Computed values

underdense amorphous InGaZnO4 of density 5.24 g/cm³, metal with a share of the trapped electrons at interstitial H (charge -1; with two electrons trapped on metals) | r2SCAN ΔSCF (remark: not checked against measurements; a learned potential made the glass; most sites include a lasting rearrangement of the glass; most sites are probably less stable than at charge +1) | Ga 2p binding energy shift scatter (1σ, 11 sites where the selected atom is Ga): 0.18 eV